Simulation summary

Co2AgS4 in I41/amd, #141 by BEEF-vdW → density of states within about 0.4 eV of the Fermi energy 0.595 states/eV per atom
Co3Ag2PdSb6 in R-3, #148 by GAM → density of states within about 0.4 eV of the Fermi energy 0.698 states/eV per atom, ΔE_mix vs. P-3m1 CoPdSb2 and P-3m1 CoAgSb2 12.30 meV per atom
Ti3Cu2O in P4132, #213, neutral missing Ti atom, 24-site supercell by LDA → density of states within about 0.4 eV of the Fermi energy 0.938 states/eV per atom
NbMo3S4Se4 in P-6m2, #187 by rVV10 → density of states within about 0.4 eV of the Fermi energy 0.239 states/eV per atom